- Cd2GaTaP4 (Pmm2), Ge substituting for Ga, 1 in 4: DFT-LDA (remark: doubtful: it includes the strain energy of another functional's geometry) substitution energy 0.6 eV
- GaAlO3, Sn substituting for Ga in a sheet, 1 in 7: MACE-MPA-0 (machine-learned potential) substitution energy 2.9 eV
- orthorhombic ordered Sc0.6In0.4N (Immm), Al atom occupying a Sc lattice site (site 1 of 2), 1 in 9: GGA-PBEsol (remark: doubtful: it includes the strain energy of another functional's geometry) substitution energy 2.3 eV
- InB2PAs2 (P3m1), Si substituting for B (next to 4 As), 1 in 8: GGA-PBEsol substitution energy 0.5 eV
- cubic ordered Cd0.75Zn0.25Se (P-43m), As atom occupying a Se lattice site, 1 in 16: GGA-PBEsol substitution energy 2.0 eV
- CdSbS2Br (C2/m), Al substituting for Cd (next to 4 Br and 2 S), 1 in 6: GGA-PBEsol substitution energy -0.2 eV
- orthorhombic NbMo3S8 (Pmm2), Al atom occupying a Mo lattice site (site 1 of 3), 1 in 6: DFT-LDA (remark: doubtful: it includes the strain energy of another functional's geometry) substitution energy 3.3 eV
- Hg2Zn3S2Se3 (Cm), Al substituting for Hg (next to 3 S and 1 Se), 1 in 6: GGA-PBEsol substitution energy -1.2 eV
- orthorhombic ordered Sc0.5In0.5N (Pmn2_1), O atom occupying a N lattice site (next to 1 In and 3 Sc), 1 in 16: r²SCAN+D3(BJ)-ATM (remark: doubtful: it includes the strain energy of another functional's geometry) substitution energy -2.3 eV
- Ga2TeSe (P-6m2), Si substituting for Ga (next to 1 Ga and 3 Te), 1 in 16: PBE+D3(BJ) (remark: doubtful) substitution energy 1.2 eV
- orthorhombic Ga2AlAs2Sb (Pmn2_1), Ge atom occupying a Sb lattice site, 1 in 4: PET-OMAD-S (machine-learned potential) substitution energy 0.6 eV
- 6H-SiC (P6_3mc), vanadium atom occupying a Si lattice site (site 2 of 3), 1 in 24: GGA-PBE substitution energy 2.2 eV
- Ag5PS4Cl2 (Amm2), Ge substituting for P, 1 in 4: GGA-PBEsol substitution energy 0.4 eV
- Ge9Si (I-4m2), P substituting for Ge (site 2 of 5), 1 in 27: GGA-PBEsol substitution energy 0.5 eV
- tetragonal PtNiCu6 (P4/mmm), Ga atom occupying a Ni lattice site, 1 in 4: SevenNet-l3i5 (machine-learned potential) substitution energy -0.4 eV
- hexagonal TlScS2 (P6_3/mmc), Sn atom occupying a Sc lattice site, under +1% of biaxial strain in the (0001) plane, 1 in 8: DFT-LDA (remark: doubtful: it includes the strain energy of another functional's geometry) substitution energy 4.5 eV
- orthorhombic Ca2Sn (Pnma), Sr atom occupying a Ca lattice site (4-fold site), 1 in 16: GGA-PBE substitution energy 0.2 eV
- CsCl-type ScAl, Pd atom occupying an Al lattice site, 1 in 16: r2SCAN meta-GGA substitution energy -0.7 eV
- tetragonal Cu2HgSiSe4 (I-4), Ga atom occupying a Si lattice site, 1 in 4: DFT-LDA substitution energy -0.4 eV
- tetragonal ordered Hf0.5Ti0.5N (P4/mmm), Pb atom occupying a Ti lattice site, 1 in 8: PET-OMAD-S (machine-learned potential) substitution energy 7.1 eV
- rhombohedral ordered Na0.5Li0.5NbO3 (R3), H atom occupying an O lattice site (4-fold site), 1 in 24: SevenNet-0+D3(BJ) (machine-learned potential) substitution energy 3.5 eV
- rhombohedral CdS (R3m), Au atom occupying a Cd lattice site, under -0.75% of biaxial strain in the (111) plane, 1 in 16: PBE+D3(BJ) (remark: doubtful: it includes the strain energy of another functional's geometry) substitution energy 2.4 eV
- monoclinic Pb6S5Se (P2/m), In atom occupying a Pb lattice site (site 1 of 4), 1 in 12: GGA-PBEsol substitution energy 0.5 eV
- Ga2Al3 (C2/m), Li substituting for Ga, 1 in 16: GGA-PBE substitution energy -0.6 eV